{"compound": "ilmenite-type cobalt titanate", "system": "+3% biaxial strain parallel to (101̄0)", "lab value": "unstrained CoTiO3 (R-3): density 5 g/cm³; unstrained CoTiO3 (ilmenite, R-3): a = 5.044, c = 13.961 Å", "method": "PBE", "lattice constant c [Å]": 14.42, "density [g/cm³]": 4.805, "mean distance to the nearest neighbour [Å]": 1.916, "shortest distance from Ti to its first shell of neighbours [Å]": 1.868, "longest distance from Ti to its first shell of neighbours [Å]": 2.165, "strain normal to the (10-10) plane [%]": -2.643}